Calculated properties

| Compound | Functional | Result |
|---|---|---|
| insertion reaction of BF with the H3Si–SiHCl2 σ bond | CCSD(T) at the basis limit | insertion activation energy ΔE‡ 90.91 kJ mol⁻¹; ΔE of reaction -140.31 kJ mol⁻¹ |
| Σ11(113) GB in molybdenum | LDA (SIESTA, on a learned potential's structure, single-ζ) | specific resistance AR 0.769 fΩ m² |
| a-Ti0.33Si0.67/Si contact sample #1 with Si-site B in the film (site #12, neighbors 4 × Ti, 4 × Si) | HSE06+SOC | segregation energy relative to the bulk -0.91 eV; electron barrier height shift 0.051 eV |
| (31-40) grain boundary in Ru with interstitial O at site 1 | r²SCAN | ΔE_seg per defect -1.96 eV; grain boundary expansion 0.434 Å |
| substitutional As on the Ge site coordinated by 1 Ti and 3 Ge (site 3) in an amorphous Ti0.50(Si,Ge)0.50 contact layer on Si0.5Ge0.5 (sample 11) | r²SCAN | volume change on adding the dopant 4.18 Å3; energy change remaining after removal of the dopant 0.12 eV; unrecovered volume change after removing the dopant (magnitude) 2.6 Å3 |
| Si0.5Ge0.5 contacted by amorphous Ti0.50(Si,Ge)0.50 (wide sample 6) with the Si atom at site 3 of plane 2 (first neighbours: 2 Ge, 2 Si) replaced by Ga | r²SCAN (our DFT code, on VASP's structure) | segregation energy relative to the bulk -0.26 eV; electron barrier height shift 0.182 eV |
| S migration along Si²⁺-O-Si⁴⁺ at the Si(001)/SiO2 interface (model A, across site 29, Si-O-Si angle 171°) | HSE | energy of formation relative to the atom in the silicon crystal 1.44 eV; net energy change on hopping 0.290 eV; hopping barrier 0.67 eV |
| Ru (11-24) grain boundary with C segregated to interstitial sites 1 and 3 | r²SCAN | grain boundary expansion 0.601 Å; specific resistance AR 0.708 fΩ m² |
| a Σ19(331) grain boundary in Cu with O in hole 1 | r²SCAN (our DFT code, on a learned potential's structure) | specific resistance AR 0.771 fΩ m² |
| insertion reaction of SiHF with the H3CH2Si–PH2 σ bond | MP2 (Psi4) | ΔE of reaction -193.15 kJ mol⁻¹ |
| O hopping along Si³⁺-GeH2(for O)-Si⁴⁺ at a Si(111)/SiO2 interface, model A (across 22: Si-O-Si 141°) at +2.0% strain | HSE06 (VASP, on relaxed structures, arrangements: 3) | net energy change on hopping -0.190 eV |
| Σ5(210) Mo GB with S_Mo at the compressed site | r²SCAN (VASP, on a learned potential's structure, cutoff ev: 450, grain ang: 10.5, mesh ang: 32, relaxed ang: 7.5, semicore: True) | ΔE_seg per defect -2.68 eV; specific grain-boundary energy 0.35 J/m^2 |
| -0.8%-strained Pd(1 ML)/Pt(111) surface with adsorbed oxygen | the mean of r²SCAN and BEEF-vdW | oxygen adsorption energy for the coverage step from 1/2 to 1 ML 0.72 eV; swap energy of the two topmost layers of the oxygen-covered surface 0.035 eV per atom |
| oxygen adsorbed on -1%-strained Ru(0001) with a subsurface Rh layer | r²SCAN (VASP, free layers: 2, k points: 16, layers: 6) | O adsorption energy at 1/4 ML coverage -3.03 eV; perpendicular O vibrational frequency at 1/4 ML 498 cm⁻¹ |
| O-covered Pt(111) under a strain of +2.4% | r²SCAN (VASP, free layers: 2, k points: 12, layers: 4) | O adsorption energy at 1/4 ML coverage -1.44 eV |
| Al substituting for Si in plane 5 (site 3, 4 Si neighbors) at the a-Ti0.50Si0.50/Si interface, wide sample 3 | r²SCAN (VASP, unrelaxed) | segregation energy relative to the bulk -0.71 eV; electron barrier height shift 0.407 eV |